DFT results

HSE06 ΔSCF on r2SCAN geometries run on InGaZnO4 (P2/m), interstitial H next to interstitial O, Ga and Zn ordered in rows, charge -1, atom: O with 2 Ga at 1.80 to 1.99 Å and 2 Zn at 2.13 to 2.20 Å, 2.3 Å from the defect (remark: such values missed their lab check) finished: O 1s core-level shift relative to the same site in the perfect crystal = -1.29 eV, O 1s binding energy minus its site-averaged value in the defect-free lattice = -1.02 eV